Simulation summary

At the r²SCAN level, chalcopyrite CdSiAs2 in I-42d shows a density of 5.03 g cm⁻³, an energy relative to competing phases of -48 meV per atom and an E_coh per atom of 3.07 eV/atom. In the lab, CdSiAs2 (I-42d) shows a density of 5.117 g/cm³ (chalcopyrite, X-ray).
At the r²SCAN level, wurtzite BeO in P63mc shows a density of 3.03 g cm⁻³, an energy relative to competing phases of -2964 meV per atom and an E_coh per atom of 6.30 eV/atom. In experiments on BeO (P63mc), the density is 3.025 g/cm³ (wurtzite, single crystal) and the cohesive energy is 6.09 eV per atom.
According to r²SCAN+D4, trigonal Li4Cu2Te3 in #164 has a density of 4.81 g cm⁻³ and an energy relative to competing phases of 74 meV per atom.
At the r²SCAN level, YMg3Hf12C4N12 in Fmm2 shows a density of 11.05 g cm⁻³, an energy relative to competing phases of 36 meV per atom, an E_coh per atom of 7.06 eV/atom and a DOS at the Fermi level of 0.15 per eV per atom.
According to r²SCAN, monoclinic Mg6Pt5H7 in #12 has a density of 9.23 g cm⁻³, an energy relative to competing phases of 49 meV per atom, an E_coh per atom of 3.61 eV/atom and a DOS at the Fermi level of 0.17 per eV per atom.
At the r²SCAN+U level, monoclinic Li2PbNiO4 in #13 shows a density of 6.88 g cm⁻³ and an energy relative to competing phases of 3 meV per atom.
According to r²SCAN, AlB2-type lutetium diboride has a density of 9.79 g cm⁻³, an energy relative to competing phases of -170 meV per atom, an E_coh per atom of 6.34 eV/atom and a DOS at the Fermi level of 0.26 per eV per atom. Experiment gives it a density of 9.76 g/cm³ (AlB2 type, calculated from lattice constants).
At the r²SCAN+rVV10 level, trigonal Ba6CoSc2Ta3O18 in #164 shows a density of 7.47 g cm⁻³, an energy relative to competing phases of 22 meV per atom and an E_coh per atom of 6.76 eV/atom.